Within r2SCAN, CaSiN2 [Pbca] (at 600 K) is found to have a phonon thermal conductivity of 2.3 W/m-K, an isotopically pure lattice thermal conductivity of 2.3 W/m-K, a lattice thermal conductivity of a polycrystal with 100 nm grains of 2.1 W/m-K, a thermal diffusivity α (lattice only) of 0.77 mm²/s, an isochoric volumetric heat capacity of 3.02 MJ/(m³ K) and a heat-capacity-weighted mean anharmonic linewidth relative to frequency (%) of 5.9.